PBE+D3(BJ) gives InGaS2 [P-6m2] (+3% uniaxial strain along [0001], other dimensions held) (remark: doubtful) a mean clamped-ion dielectric constant of 6.453 and a long-wavelength index of refraction (isotropic average) of 2.540. revPBE+D3(BJ) gives cubic CaS [F-43m] a mean clamped-ion dielectric constant of 3.580, a long-wavelength index of refraction (isotropic average) of 1.892 and a birefringence (ne − no) of 0.000. DFT (PBE) gives B1 AlN a mean clamped-ion dielectric constant of 5.114, a long-wavelength index of refraction (isotropic average) of 2.261 and a birefringence (ne − no) of 0.000. As measured, AlN (P63mc) has an electronic permittivity of 4.6. As measured, AlN (wurtzite, P63mc) has a refractive index of 2.1 (at 555 nm, 300 K). DFT (PBE) predicts that Mg3CdZn2Se6 [P3m1] (remark: doubtful) has a mean clamped-ion dielectric constant of 5.946 and a long-wavelength index of refraction (isotropic average) of 2.438. r²SCAN+D3(BJ)-ATM gives zinc-blende CdS (biaxially strained by -0.75% in the (111) plane) a mean clamped-ion dielectric constant of 5.480 and a long-wavelength index of refraction (isotropic average) of 2.341. In the lab, unstrained CdS (hawleyite, F-43m) shows a refractive index of 2.5 (at 589 nm). In the lab, unstrained CdS (zincblende, F-43m) shows an electronic permittivity of 5.27. DFT (PBEsol) gives luzonite-type InGa3P4 (remark: doubtful) a mean clamped-ion dielectric constant of 10.98 and a long-wavelength index of refraction (isotropic average) of 3.313. DFT (r2SCAN) predicts that zinc-blende BSb has a mean clamped-ion dielectric constant of 10.82, a long-wavelength index of refraction (isotropic average) of 3.289 and a birefringence (ne − no) of 0.000. DFT (PBE) gives K2Ca2AsBi [P4mm] (remark: doubtful) a mean clamped-ion dielectric constant of 6.710 and a long-wavelength index of refraction (isotropic average) of 2.590. PBE+D3(BJ) gives tetragonal TiF4 [I4/mmm] a mean clamped-ion dielectric constant of 2.856, a long-wavelength index of refraction (isotropic average) of 1.690 and a birefringence (ne − no) of 0.022. PBE+D3(BJ) predicts that rock-salt CsBr [Fm-3m] has a mean clamped-ion dielectric constant of 2.578, a long-wavelength index of refraction (isotropic average) of 1.606 and a birefringence (ne − no) of 0.000. Measurements on CsBr (Pm-3m) find an electronic permittivity of 2.78 (square of refractive index) and a refractive index of 1.66 (mid-IR optics). PBE+D3(BJ) predicts that WMoS3Se [P3m1] (-4.5% uniaxial strain along [0001], other dimensions held) (remark: doubtful) has a mean clamped-ion dielectric constant of 13.93 and a long-wavelength index of refraction (isotropic average) of 3.732. DFT-LDA gives hexagonal LiO (ε_[11-20] = +1%, uniaxial) a mean clamped-ion dielectric constant of 3.202 and a long-wavelength index of refraction (isotropic average) of 1.789. DFT (PBEsol) gives SnSi4C5 [Imm2] (-0.5% biaxial strain in the (001) plane) (remark: doubtful) a mean clamped-ion dielectric constant of 7.699 and a long-wavelength index of refraction (isotropic average) of 2.775. DFT-LDA predicts that K4CdP2 [R-3m] (+1% uniaxial strain along [0001]) (remark: doubtful) has a mean clamped-ion dielectric constant of 5.084 and a long-wavelength index of refraction (isotropic average) of 2.255. DFT (PBEsol) gives rhombohedral ScGaN2 [R-3m] (in the ScInN2 lattice) a mean clamped-ion dielectric constant of 10.13 and a frequency of the lowest Γ-point optical mode (negative values denote imaginary frequencies) of 27.16 cm-1. DFT (PBE) predicts that wurtzite CdSe [P63mc] (on the lattice of CdS) (remark: doubtful) has a mean clamped-ion dielectric constant of 7.326 and a long-wavelength index of refraction (isotropic average) of 2.707. In the lab, unstrained CdSe (P63mc) shows an electronic permittivity of 6.4. In the lab, unstrained CdSe (wurtzite, P63mc) shows a refractive index of 2.57 (single crystal).